First-principles data

compound & method & remark & formation energy ΔE_f with respect to gaseous HF, SiH4, HI and H2 [eV] \\
\hline
adsorbed SiFI2 on Si-terminated NbSi2(10-12) & RPBE//rev-vdW-DF2 & the same calculation in rev-vdW-DF2 missed its lab check; some starts fell apart, so it may be short-lived & -2.60 \\